First-principles data

orthorhombic ZrV2N (Cmmm), external pressure of 5 GPa
functional: DFT-PBEsol
volume per atom: 13 Å^3/atom

NiAg (Pmma), spins alternating (010) planes
functional: DFT (LDA)
total magnetic moment per atom: 0.0 μB/atom

orthorhombic BaGa6 (Cmcm)
functional: DFT-PBEsol
DOS within ~0.4 eV of EF: 0.335 states/eV per atom

C28H12F4N4O2S2 (P-1), at 4 GPa
functional: DFT (LDA)
remark: doubtful: the gap is so narrow that the bands may be inverted
directional harmonic mean hole mass ⟨1/mh*⟩⁻¹: 0.928 m0

Mg2Ge3ZnO6 (Pm)
functional: r2SCAN-L
E_onset (α = 10 μm⁻¹): 2.097 eV
589 nm reflectivity: 23.84 %
real refractive index (589 nm): 2.814
optical extinction coefficient at a wavelength of 589 nm: 0.484
real refractive index (193 nm): 2.062
optical extinction coefficient at a wavelength of 193 nm: 1.389

hexagonal ZrRhGa (P-62m)
functional: DFT-r2SCAN
C33: 160.2 GPa
C44: 74.70 GPa
Poisson's ratio (Hill): 0.358
polycrystalline P-wave velocity: 5.136 km/s
transverse acoustic velocity vT in polycrystalline form: 2.416 km/s
Debye temperature from elastic constants: 315.7 K

orthorhombic Fr9SbAs2 (Immm)
functional: DFT-PBEsol
volume per atom: 46 Å^3/atom

orthorhombic Nb3C2N (Immm)
functional: DFT-r2SCAN
formation energy: -0.9 eV per atom

monoclinic GeH2I2 (C2/m)
functional: r2SCAN+rVV10
volume per atom: 28 Å^3/atom

In2GeTe4 (I-4m2)
functional: DFT-r2SCAN
formation energy: -0.2 eV per atom

TaMoReSe6 (Cm)
functional: LAK
remark: doubtful: it includes the strain energy of another functional's geometry
formation energy: -0.6 eV per atom

monoclinic Ag2BiPO6 (C2/m)
functional: DFT-r2SCAN
formation energy: -1.2 eV per atom

weberite-type Gd3NbO7 (C2221), shear strain of +3% between the [010] and [100] directions
functional: DFT-HSE06
total magnetic moment per atom: 1.9 μB/atom

hexagonal NpI3 (P63/m)
functional: TASK
remark: not the ground state
total magnetic moment per atom: 1.0 μB/atom

orthorhombic MgAg2GeTe4 (Ama2)
functional: PET-OMAD-S (machine-learned potential)
volume per atom: 31 Å^3/atom

monoclinic LaYbH2O4 (Pm), (100)-plane biaxial strain: -2.4%
functional: DFT-HSE06
E_onset (α = 10 μm⁻¹): 6.639 eV
589 nm reflectivity: 8.657 %
real refractive index (589 nm): 1.834
optical extinction coefficient at a wavelength of 589 nm: 0.000
real refractive index (193 nm): 2.249
optical extinction coefficient at a wavelength of 193 nm: 0.078